monoclinic Y6GaSe3S2 in C2/m / r2SCAN+rVV10 / magnetic moment: 0.0 μB/atom
inverse spinel magnesium gallate in Imma / HSE06 hybrid DFT / magnetic moment: 0.0 μB/atom
tetragonal silver uranium fluoride AgUF6 in P4_2/mcm / r2SCAN+rVV10 (remark: the magnetic order is undecided) / magnetic moment: 0.0 μB/atom
hexagonal Ca-La-Ga compound CaLaGa in P6_3/mmc / r2SCAN meta-GGA / magnetic moment: 0.0 μB/atom
orthorhombic cerium neodymium oxide Ce2Nd2O7 in Cmcm / r2SCAN meta-GGA (remark: 4f moments left out) / magnetic moment: 0.0 μB/atom
trigonal gadolinium gallium germanide GdGaGe in P3m1 / r2SCAN meta-GGA / magnetic moment: 0.0 μB/atom
monoclinic magnesium metaborate (MgB2O4) in P2_1/c / r2SCAN meta-GGA / magnetic moment: 0.0 μB/atom
cubic scandium gallium oxide ScGaO3 in Pm-3m / r2SCAN meta-GGA / magnetic moment: 0.0 μB/atom
tetragonal La2MgO2Se2 in P4_2/nmc / r2SCAN meta-GGA / magnetic moment: 0.0 μB/atom
AlB2-type zirconium diboride / r2SCAN meta-GGA / magnetic moment: 0.0 μB/atom
triclinic calcium platinum tin oxide Ca7PtSn16O32 in P1 / r2SCAN meta-GGA / magnetic moment: 0.0 μB/atom
orthorhombic Gd-Ni-Ga compound GdNi2Ga in Pmma / r2SCAN+rVV10 (remark: the magnetic order is undecided) / magnetic moment: 1.8 μB/atom
triclinic CrSi8As7S8 in P1 / r2SCAN+rVV10 (remark: the magnetic order is undecided) / magnetic moment: 0.1 μB/atom
rhombohedral strontium tin antimonide SrSnSb2 in R-3m / r2SCAN+rVV10 / magnetic moment: 0.0 μB/atom
monoclinic strontium calcium ruthenium oxide Sr3CaRu2O9 in P2_1/c / r2SCAN meta-GGA / magnetic moment: 0.0 μB/atom
tetragonal scandium silver silicide Sc2AgSi2 in P4/mbm / r2SCAN meta-GGA / magnetic moment: 0.0 μB/atom
tetragonal Zr-Rh-Cu compound ZrRhCu2 in I4/mmm / r2SCAN+rVV10 / magnetic moment: 0.0 μB/atom
tetragonal barium strontium titanium oxide BaSr3Ti4O12 in P4/mmm / r2SCAN+rVV10 / magnetic moment: 0.0 μB/atom
monoclinic silver zinc indium sulfide Ag2ZnIn2S5 in C2 / HSE06 hybrid DFT / magnetic moment: 0.0 μB/atom
trigonal calcium iron oxide CaFe2O6 in P-31m / r2SCAN meta-GGA / magnetic moment: 0.0 μB/atom
monoclinic BaBe(PO4)F in Cc / r2SCAN meta-GGA / magnetic moment: 0.0 μB/atom
trigonal TlIn11(PF6)12 in P-3m1 / r2SCAN meta-GGA / magnetic moment: 0.0 μB/atom
triclinic nickel vanadium oxide NiV9O15 in P-1 / r2SCAN meta-GGA (remark: the magnetic order is undecided) / magnetic moment: 0.6 μB/atom
monoclinic La2Si3O9 in C2/c / HSE06 hybrid DFT / magnetic moment: 0.0 μB/atom
tetragonal Mn-Fe-Al compound Mn2FeAl3 in P4/mmm / r2SCAN meta-GGA (remark: the magnetic order is undecided) / magnetic moment: 0.5 μB/atom
Cu16InGa15Te16S16 in P1 / r2SCANh / magnetic moment: 0.0 μB/atom
tetragonal palladium silver telluride Pd5AgTe in P4/mmm / r2SCAN meta-GGA / magnetic moment: 0.0 μB/atom
orthorhombic gadolinium uranium telluride GdUTe6 in Amm2 / r2SCAN+rVV10 (remark: the magnetic order is undecided) / magnetic moment: 0.3 μB/atom
PaCu2Ga2 in I4/mmm / r2SCAN meta-GGA / magnetic moment: 0.0 μB/atom
A15 Nb3Ga in Pm-3n / r2SCAN meta-GGA / magnetic moment: 0.0 μB/atom
trigonal Sc-Rh-Ga compound Sc2Rh3Ga in P-3m1 / r2SCAN meta-GGA / magnetic moment: 0.0 μB/atom
Mg56SnSi7N48 in F222 / r2SCAN meta-GGA / magnetic moment: 0.0 μB/atom